Calculated properties

bilayer of PtSSe (Se-Pt-S from the bottom) on H-MoTe2 midway between AbA BaC and AbA CbA stacking, stacking sequence read from the bottom up, capital letters denote anions, lattice-matched by strain by optB86b-vdW (remark: not checked against measurements; sensitive to the choice of valence shells) => total energy relative to the AbA BaC configuration 27.43 meV per unit cell, interlayer gap Δz between the interfacial atomic planes 3.391 Å